- ordered SnS1.25Se0.75, two-dimensional structure, uniaxially strained in-plane by +1%, normal to a shortest lattice vector: DFT (LDA) mean distance to the nearest neighbour 2.585 Å, height between the outermost atoms 3.050 Å, shortest distance from Sn to its first shell of neighbours 2.552 Å, longest distance from Sn to its first shell of neighbours 2.674 Å, transverse strain in the plane -0.236 %
- CdO (space group R-3m), constrained to the MnO lattice: DFT-PBEsol mean distance to the nearest neighbour 2.184 Å, mean distance from the Cd site to its 6 nearest neighbours 2.184 Å